DFT results

Within RPBE ΔSCF on r²SCAN+rVV10 geometries, a Si atom (in C4H12N2Si; bonded to 2 N, and to O and Ru of the surface) of reacted SiH2(NMe2)2 (split into C4H12N2Si (on O and Ru) and 2 × H (on Ru)) on (0001) face of ruthenium with 25% of its hcp hollows filled by oxygen in a 2×2 superstructure (0.99 nm⁻² coverage) (remark: not checked against measurements; other products may be lower) is found to have a core-level Si 2p3/2 binding-energy shift (relative to Si bonded to 2 H and 2 N in gaseous SiH2(NMe2)2, after adding the adsorbate-free surface's work function) of -0.79 eV.

Within ωB97X-D3(BJ), the pre-reaction complex of the gas-phase ligand exchange TaCl5 + SiH3N(CH3)2 → Ta(N(CH3)2)Cl4 + SiH3Cl (multiplicity: singlet) is found to have a Si–Cl separation for the bond created by the reaction of 3.10 Å and a bond order (Mayer) of the Si–Cl bond formed on going from reactants to products of 0.08.

Within ωB97X-D3(BJ), the SiHCl3 + TiCl4 → SiCl4 + TiHCl3 TS (ligand exchange, gas phase) (singlet pathway) is found to have an imaginary-mode wavenumber (magnitude) of 78 1/cm, a r_Si–Ti (extra reactant–reactant bond) of 3.07 Å, a Mayer bond order (MBO) of the additional Si–Ti bond linking the reactants of 0.20 and a net Hirshfeld charge on the first reactant moiety of -0.10 e.

Within DFT (PBEsol), CaIr2B2 (Fddd) (r2SCAN structure, axes a < b < c) is found to have a G/A (ballistic) across (001) of 0.134 ×10¹⁵ S/m², a G/A (ballistic) across (100) of 0.162 ×10¹⁵ S/m², a G/A (ballistic) across (010) of 0.241 ×10¹⁵ S/m², a G/A (ballistic) across (110) of 0.190 ×10¹⁵ S/m², a G/A (ballistic) across (101) of 0.172 ×10¹⁵ S/m² and a G/A (ballistic) across (011) of 0.210 ×10¹⁵ S/m².

The nearest metal to an H on metal at an O vacancy holding one H (charge +1) in amorphous indium gallium zinc oxide with an atomic ratio of In:Ga:Zn = 2:1:1 was studied in r2SCAN meta-GGA (remark: such values missed their lab check; a learned potential made the glass), where its ⁷¹Ga nuclear quadrupole coupling constant C_Q (mean absolute value, 7 sites with Ga in that position) equals 18.3 MHz, its smallest magnitude of the ⁷¹Ga quadrupole coupling constant C_Q over 7 sites where the metal is Ga equals 6.0 MHz, its ⁷¹Ga QCC magnitude (C_Q), max. of 7 sites where the metal is Ga equals 26.8 MHz and its 1σ spread in the absolute ⁷¹Ga quadrupole coupling constant C_Q across 7 sites where the atom is Ga equals 6.9 MHz.

Within HSE06-D3(BJ)//r²SCAN+rVV10, the reaction O-H* + O-ZnEt* → (O)2Zn* + C2H6 (later ligand exchange; following O-H* + ZnEt2 → O-ZnEt* + C2H6; the grafted Zn is bonded to two O of the surface) on amorphous InGaZnO4 with an areal OH density of 6.9 groups/nm² (surface cell area 1.16 nm²) (remark: not checked against measurements; may be largely strain; one patch of a glass that a learned potential made) is found to have an energy of reaction to the separated products of 1.26 eV, a reaction energy ΔE before by-product desorption, products adsorbed of 0.90 eV and an energy of desorption of the gaseous product of 0.36 eV.

Within HSE06 (partly with r²SCAN force constants) + T-matrix and Boltzmann transport, Be on In's site in zinc-blende InP (F-43m) (charge -1, no free-carrier scattering, 1e20 defects/cm³) (remark: the same calculation in r2SCAN missed its lab check on dopants that give free carriers; the defect's scattering is probably a little low) is found to have a lattice thermal conductivity suppression (1 − κ_L/κ_L,0) at 300 K of 53 % and a defect contribution to the thermal resistivity at 300 K of 16 m K/kW.

The reaction C5HF6O2* + H2 → Hhfac + H* at a full inhibitor layer of hexafluoroacetylacetone (enol) (bound by Hhfac → C5HO2F6* + ½ H2; 2.6 per nm²) on bare Mo(110) surface (1.54 nm² surface unit cell) was studied in rev-vdW-DF2//r²SCAN+rVV10 (remark: r2SCAN+rVV10 missed its lab check on layers' densities and losses), where its E_a from the adsorbed state equals 1.28 eV, its saddle-point energy relative to the isolated reactants equals 0.92 eV, its largest local barrier along the path, from an on-path minimum equals 2.09 eV, its energy of the adsorbed products relative to the separated reactants equals -0.03 eV, its reaction energy from the separated reactants to the separated products equals 2.56 eV and its energy required to desorb the gaseous product equals 2.59 eV.

Within DFT-LDA, monoclinic (P21/c) Hf0.5Zr0.5O2 with La on 6.25% of the cation sites and Ta on 6.25% of the cation sites (clamped to the polar phase's (001) plane at -2% biaxial strain, in its own lowest orientation, one quasi-random Hf14Zr14La2Ta2O64 cell) (remark: not checked against measurements) is found to have a shortest axis of the pseudocubic unit cell of 4.934 Å, a second-longest pseudocubic lattice parameter of 5.112 Å and a longest cell edge in the pseudocubic setting of 5.332 Å.

Within r²SCAN+rVV10, epitaxial Cu strained to the in-plane lattice of Pt(100) (1 monolayer) is found to have a work function of 4.45 eV, a nearest-neighbour distance between first-layer atoms and substrate Pt atoms of 2.56 Å, a Bader partial charge per atom in the first layer of 0.24 e, a magnitude of the Hirshfeld spin moment per top-layer atom of 0.01 Bohr magnetons and a surface-layer d-band centre with respect to the Fermi level of -1.92 eV.

Within rev-vdW-DF2, the CHC overlayer on ScSi(010) (mixed Sc/Si termination, c < a < b) (1.16 nm² surface supercell) (remark: not checked against measurements; the surface itself rearranges; at best metastable in rev-vdW-DF2) is found to have an E_f per adsorbate at 9.5 nm⁻² (average, referenced to CH4(g) and H2(g)) of 3.65 eV.

Tc incorporated on the Ga sublattice in wurtzite gallium nitride (P6_3mc) (lowest-energy configuration for each charge state) was studied in HSE06 hybrid DFT (remark: not checked against measurements), where its hydrostatic strain-induced shift in formation energy for charge state q = +2 at ΔV/V = -1.5%, with E_F at the valence band maximum equals 85 meV, its hydrostatic strain-induced shift in formation energy for charge state q = +2 at ΔV/V = +1.5%, with E_F at the valence band maximum equals -82 meV, its E_form(ε_biax = -2%) − E_form(ε_biax = 0), (001) plane, q = +2, E_F = E_V equals 334 meV, its E_form(ε_biax = +2%) − E_form(ε_biax = 0), (001) plane, q = +2, E_F = E_V equals -59 meV, its change in defect formation energy at -1% strain under uniaxial stress along [100] for charge state +2, most favorable orientation, Fermi level at the VBM equals 130 meV and its change in defect formation energy at +1% strain under uniaxial stress along [100] for charge state +2, most favorable orientation, Fermi level at the VBM equals 15 meV.

an antipolar Pbca ZrO2 (100) slab in vacuum (6 cation layers) (planes indexed in a 10.1 × 5.3 × 5.1 Å lattice, strained by -3% along both in-plane axes, bare surfaces) was studied in r²SCAN+rVV10 (remark: not checked against measurements), where its cation-plane spacing d(1–2), numbered from the outermost plane, mean of top and bottom equals 2.647 Å, its cation-plane spacing d(2–3), numbered from the outermost plane, mean of top and bottom equals 2.755 Å and its cation-plane spacing d(3–4), numbered from the outermost plane, mean of top and bottom equals 2.409 Å.

Within r²SCAN-D4//ωB97X-D3(BJ), the gas-phase protolysis Pt(MeCp)(CH3)3 + CH3CH(CH3)OH → Pt(CH3CH(CH3)O)(MeCp)(CH3)2 + CH4 (remark: the same calculation in ωB97M-V missed its lab check on activation energies) is found to have an enthalpy of the singlet transition state relative to the separated reactants at 298 K of 147.6 kJ/mol.

Within transition-state theory on ωB97M-V//r²SCAN+rVV10, the reaction O-[C5H13O2Si]* + MoO2Cl2 → O-MoOCl2(O[C5H13O2Si])* at a full inhibitor layer of trimethoxy(propyl)silane (bound by Si(nPr)(OMe)3 + H* → SiC5H13O2* + CH4O; 2.8 per nm²) on a-SiO2 slab with 4.1 surface OH per nm² (surface cell area 1.45 nm², p = 10 Pa) (remark: not checked against measurements; one patch of a glass that a learned potential made; the slab has a lower form; with estimated vibrations) is found to have a log10 k_fwd (k_fwd in s⁻¹, adsorbed reactant) at 400 °C of 1.4.

Within r²SCAN-D4//ωB97X-D3(BJ), the gas-phase ion-pair formation e⁻ + RhF2 → RhF⁺ + F⁻ + e⁻ (remark: not checked against measurements) is found to have a 0 K thermochemical threshold energy of 10.33 eV.